Calculated properties

Calculations on a platinum dopant on a tantalum site in Ta₂C (P3̄m1) with optB86b-vdW on r²SCAN geometries (remark: not checked against measurements) yield a solution energy of Pt relative to bulk Pt and bulk Ta of 2.14 eV.
With RPBE on r²SCAN geometries, we obtain for Zn on Pd's site in Pd2Si (P-62m) (the lowest of the inequivalent sites, rich limits set by the pure elements or spontaneous vacancies, ignoring other compounds) (remark: not checked against measurements) a dissolution energy of Zn from bulk Zn (Pd-rich) of 0.73 eV and a dissolution energy of Zn from bulk Zn (Si-rich) of -0.26 eV.
Calculations on a vanadium dopant on a tungsten site in WSi₂ (I4/mmm) with optB86b-vdW on r²SCAN geometries (remark: not checked against measurements; may not be converged with the cell's size) yield a solution energy of V relative to bulk V and bulk W of -0.47 eV.
Calculations on a sodium interstitial in NbB₂ (P6/mmm) with r²SCAN (remark: not checked against measurements; the ideal crystal is unstable in this method; it pushes an atom of B off its site) yield an E_sol(Na) vs. bulk Na of 11.44 eV.